Calculated properties

| crystal | symmetry | system | functional | remark | result |
|---|---|---|---|---|---|
| aqueous oxidation of the Ge-Ge bond of GeH3-GeH3 (a cluster model of germanium) by H2O2 | - | 3 additional explicit water molecules, 1 M etchant, single-step oxidation | ωB97M-V/SMD//B3LYP-D4 | this method missed its lab check; ωB97M-V's barriers for Ge and SiGe are far above those from measured etch rates | continuum solvation contribution to the Gibbs energy of activation at 25 °C 36.3 kJ/mol; ZPE correction to the activation free energy at 25 °C -0.1 kJ/mol; thermal correction to ΔH‡ at 25 °C (ZPE not included) 0.9 kJ/mol |
| Ti adatom on Ir(100) | - | - | r2SCAN+rVV10 | - | ΔE_ex (exchange with a surface atom) 0.397 eV |
| m-hafnium dioxide | - | Ti(Hf)-V(O) associate, at the O site with 4 Hf neighbors (average distance 2.20 Å), spin moment 1 μB in the -1 charge state and 2 μB in the -2 charge state | HISS | such values missed their lab check | vertical photoionization energy for electron emission from charge state -2 1.70 eV |
| gaseous Y(OH)(OiPr)2 | - | name: hydroxodiisopropoxoyttrium | ωB97M-V//ωB97X-D3(BJ) | - | O 2p component of the MO emptied upon vertical ionization 70 %; C 2p component of the MO emptied upon vertical ionization 14 %; H 1s component of the MO emptied upon vertical ionization 10 %; rms radius of the orbital vacated by ionization without geometry relaxation 1.8 Å |
| substitutional nitrogen (N_O) near the interface in an amorphous HfO₂-on-InGa₃Zn₂O₈ stack, both layers amorphous | - | 1.5 Å from interface 1 in a-InGa₃Zn₂O₈, coordinated by 2 Ga and 1 Hf | TASK | one site in one model; includes a wider rearrangement of the stack; not converged with the cell's size; the same calculation in HSE06 missed its lab check | +1/-1 trap level above the valence band edge of amorphous InGa₃Zn₂O₈ 1.63 eV |
| beta-trisilicon tetranitride | - | Ge(Si)-P(Si) associate, charge 0, spin 1/2, about C1 symmetry, nucleus: P with 4 N at 1.57 to 1.67 Å, part of the defect, 3.07 Å from the atom with the most spin | PBEsol on HSE06 geometries | this charge is never the stable one | net spin within the atom's Voronoi cell 0.053 electrons |
| W-O bond breaking by H₂PO₄⁻(aq) in WO₃ modeled as a WO₂(OH)-OWO₂OH cluster | - | 3 additional explicit water molecules, 1 M etchant, pathway in which the metal first binds the incoming group | PBE0-D3(BJ)/SMD//B3LYP-D4 | this method missed its lab check; the change with temperature is unreliable; the metal has fewer neighbors than in many solids, so may react far more easily than its film; the metal may hold too few waters; ωB97M-V's barriers on metals are below measured ones; forms with a further bridge, which can be much lower, were left out | decadic logarithm of the Eyring–Polanyi rate per bond in s⁻¹ at 80 °C with etchant at 1 mol dm⁻³ 5.1; decadic logarithm of the Eyring–Polanyi rate per bond in s⁻¹ at 160 °C with etchant at 1 mol dm⁻³ 6.7 |
| germanium vacancy (V_Ge) near the interface of SiO₂ with (110)-oriented Si₀.₇₅Ge₀.₂₅ biaxially strained to match silicon | - | distance into Si₀.₇₅Ge₀.₂₅ from interface 2: 6.5 Å, first coordination shell of 1 Ge and 3 Si | HSE | one site in one model | total spin magnetic moment (q = -1) 1 μ_B; shortest Si–Ge separation across the vacancy, charge state -1 3.24 Å; maximum Hirshfeld spin moment on a single atom (Si), charge state -1 0.23 μ_B |
| clean (111) surface of aluminum | - | band of the rock of CH3 bonded to Si (the higher in wavenumber of 2 such; one mode per cell) at the reacting site after the step SiMe3* → SiMe2* + Me* (earlier: SiMe3(NMe2) dissociates at its bond to NMe2), lateral cell size 1.1 nm² | rev-vdW-DF2 | such values missed their lab check in r2SCAN+rVV10; the product may have lower forms | harmonic vibrational wavenumber ν̃ 826 1/cm |
| ditantalum carbide | P3̄m1, no. 164 | Sn(Ta) defect, chemical potentials bounded by the elemental phases or spontaneous vacancy formation, competing compounds not considered | optB86b-vdW on r2SCAN geometries | not checked against measurements | Sn impurity formation energy in the Ta-rich limit, referenced to bulk Sn 3.31 eV; Sn impurity formation energy in the C-rich limit, referenced to bulk Sn 2.32 eV |
| SiI₂CH₃* dissociation into SiICH₃* and I* on the Si-terminated C49-TiSi₂(021) surface (a < c < b) | - | - | harmonic transition-state theory on RPBE//rev-vdW-DF2 | the surface itself rearranges | decadic logarithm of the forward rate coefficient in s⁻¹ at 200 °C 7.1; decadic logarithm of the forward rate coefficient in s⁻¹ at 300 °C 8.1; decadic logarithm of the forward rate coefficient in s⁻¹ at 400 °C 8.8; base-10 logarithm of the per-site reverse rate constant in s⁻¹ at 300 °C and unit coverages 2.5 |
| rutile SnO2 | P42/mnm | Tc on Sn's site, charge +1, spin 1, about C2h symmetry, nucleus: Sn with 6 O at 2.06 to 2.10 Å, 3.73 Å from the atom with the most spin, mean of 2 alike | HSE | the isotropic part lacks core polarization | principal ¹¹⁹Sn hyperfine coupling constant of smallest magnitude -29.9 MHz; principal ¹¹⁹Sn hyperfine coupling constant of intermediate magnitude -30.0 MHz; largest-magnitude ¹¹⁹Sn A-tensor principal component -35.3 MHz |
| α-cristobalite SiO2(101) with 4.9 single silanols per nm² | - | reaction O-B(OiPr)2* + H2O → O-B(OH)(OiPr)* + iPrOH (co-reactant's ligand exchange; following O-H* + B(OiPr)3 → O-B(OiPr)2* + iPrOH; the grafted B is bonded to one O of the surface), 1.63 nm² cell | r2SCAN+rVV10 | - | energy of the slab's highest occupied state with respect to vacuum prior to reaction -7.16 eV; E_LUMO − E_vac of the slab before reaction -1.27 eV; change in the slab's outward dipole per supercell on going from the initial surface to the saddle point 0.08 e Å |
| amorphous In-Ga-Zn oxide (In:Ga:Zn = 3:2:1) | - | Zn atom (bonded to 5 O; 3.06 Å from the defect) at an O vacancy with one H 2.9 Å away (charge -1; as H on metal; the missing O was bonded to 1 In, 1 Ga and 2 Zn; the metals nearest to the vacant site are Ga at 1.7 Å, In at 1.9 Å, Zn at 2.2 Å, Zn at 2.3 Å and In at 3.6 Å) | LAK on r2SCAN geometries | such values missed their lab check; a learned potential made the glass; it may ionize in a larger cell; metals trap two of the electrons, and in HSE06 such forms are almost never as stable as charge +1 | ⁶⁷Zn quadrupole coupling constant (C_Q) -11.5 MHz |
| CH₃CH₂CH* → CH₃CH₂C* + H* over the clean Al-terminated D023-ZrAl₃(110) surface | - | - | optB88-vdW//rev-vdW-DF2 | the same calculation in rev-vdW-DF2 missed its lab check | activation energy from the adsorbed reactant 1.16 eV |
| regular Al atom (as a self-trapping site) near the interface of amorphous Al2O3 on amorphous InGa3Zn2O8 | - | 1.8 Å into the amorphous Al2O3 from interface 1, at a site bonded to 4 O, Fermi level at the VBM of amorphous InGa3Zn2O8 | r²SCAN | one site in one model; not checked against measurements | E_f(0) vs. as-built neutral site 0.00 eV |
| reaction Co(acac)3* → Co(CH3C(O)CHC(CH2)O)(acac)2* + H* on Co/Si-terminated CoSi(100) precovered with 3.8 I per nm² | - | 1.56 nm² cell, acac: acetylacetonate | harmonic transition-state theory on r2SCAN+rVV10//rev-vdW-DF2 | the same calculation in rev-vdW-DF2 missed its lab check on clean surfaces' barriers; the search may have missed a lower arrangement of the layer; any barrier to entering the layer is left out; the slab's lower magnetic state isn't used; may be too fast, as any rise to the separated fragments isn't counted | log10 of the reactive sticking coefficient at 300 °C, neglecting site blocking by the layer -4.3 |
| clean Y₂O₃(111) surface of the bixbyite phase | - | reaction YCl3* + DME(g) → YCl3(DME)* (DME = 1,2-dimethoxyethane) at a top Y atom (originally bonded to 5 O), lateral cell area of 1.94 nm² | ωB97M-V//r2SCAN+rVV10 | not checked against measurements; a state may be metastable | ΔE_uptake of the ligand -0.95 eV |
| bixbyite In2O3 | Ia-3 | Al on In's site next to Ga on In's site, charge +1, spin 1/2, on the In site with 6 O at a mean 2.18 Å and the In site with 6 O at a mean 2.19 Å, about C1 symmetry, nucleus: O with 1 Al at 2.05 Å, 1 Ga at 2.06 Å and 2 In at 2.30 to 2.36 Å, 2.53 Å from the atom with the most spin | r2SCAN on HSE06 geometries | in a test radical the isotropic part was over 25% off the all-electron value | isotropic hyperfine parameter a for ¹⁷O -22.4 MHz; electron–nuclear dipolar coupling constant T for ¹⁷O (A∥ = A_iso + 2T) -22.3 MHz |
| TaB2 | P6/mmm | Sn migration by the interstitial mechanism | r²SCAN | - | μ(Sn) in the lowest-energy state 0 μ_B; relaxation volume in the lowest-energy state 32.8 Å³; shortest Sn-B distance in the lowest-energy state 2.11 Å; shortest Sn-Ta distance in the lowest-energy state 2.66 Å |
| niobium trialuminide | I4/mmm, no. 139 | Clᵢ defect, ground-state configuration, Cl adjacent to 5 Al and 1 Nb | r²SCAN | - | lowest of the three local vibrational mode energies of Cl (host atoms fixed) 31 meV; ħω_2 of Cl in the frozen host (ω_1 ≤ ω_2 ≤ ω_3) 37 meV; vibrational quantum hν of Cl in a rigid host (stiffest of three modes) 46 meV |
| Si(111) surface, reconstructed (2×2) with adatoms and rest atoms and initially bare, after adsorbing 7.8 HBr per square nanometre | - | removal of one surface atom as SiBr4(g), lateral cell area of 1.53 nm² | HSE06//r2SCAN+rVV10 | not checked against measurements; a rebuilt layer, which a real surface needn't reach; an upper bound | removal energy of the most easily removed site found, with surface species providing any ligands 0.45 eV |
| a-InZnO (In:Zn = 1:3) | - | Zn atom (bonded to 4 O; 2.60 Å from the defect) at an O vacancy holding one H (charge -1; as H on metal; the missing O was bonded to 2 In and 2 Zn; nearest metals Zn at 1.9 Å, In at 1.9 Å, Zn at 2.1 Å, In at 2.4 Å and Zn at 2.7 Å) | LAK on r2SCAN geometries | such values missed their lab check; a learned potential made the glass; it may ionize in a larger cell; metals trap two of the electrons, and in HSE06 such forms are almost never as stable as charge +1 | ⁶⁷Zn quadrupole coupling constant (C_Q) -16.1 MHz |
| gaseous cyclohexene | - | C atom (bonded to H and 2 C; one of 2 alike), isolated gas-phase molecule | CCSD(T) with a fixed core hole on r2SCAN+rVV10 geometries | - | XPS chemical shift of C 1s vs. C bonded to 4 H in CH₄(g) -0.76 eV |